Computed values

According to r²SCAN+rVV10, the (310) surface of In1 La5 Se4 in I4/m, tetragonal has a work function of 2.88 eV.
At the DFT (r2SCAN) level, the (210) surface of orthorhombic triiron boride in Pnma, orthorhombic shows a work function of 3.74 eV.
At the DFT (r2SCAN) level, the (211) surface of barium-I shows a work function of 2.31 eV. As measured, Ba (Im-3m) has a work function of 2.5 eV (value at 0 K).
According to DFT (r2SCAN), the (114) surface of As1 Ga1 Ta1 in I4/mmm, tetragonal has a work function of 4.15 eV.
According to DFT (r2SCAN), the (110) surface of TiSb (titanium monoantimonide) in P213, cubic has a work function of 4.54 eV.
According to r²SCAN+rVV10, the (100) surface of PtRh2S4 in C2/m has a work function of 5.38 eV.
At the DFT (r2SCAN) level, the (110) surface of Al2 Ru3 Si1 in Cmmm, orthorhombic shows a work function of 4.30 eV.
At the DFT (r2SCAN) level, the (11-20) surface of Al1 Mo2 Tc2 Ti2 in R-3m, rhombohedral shows a work function of 4.62 eV.
According to DFT (r2SCAN), the (105) surface of Ba2 O2 Sc3 Sn2 in I4/mmm, tetragonal has a work function of 2.58 eV.
At the DFT (PBEsol) level, the (111) surface of Si2 Ta3 Ti1 in Cmmm, orthorhombic shows a work function of 3.93 eV.
At the r²SCAN+rVV10 level, the (100) surface of rock-salt ZrC in Fm-3m shows a work function of 4.17 eV. In experiments on ZrC (Fm-3m), the work function is 3.8 eV.
According to DFT (r2SCAN), the (10-1) surface of S1 Sc6 Se5 in C2/m, monoclinic has a work function of 2.94 eV.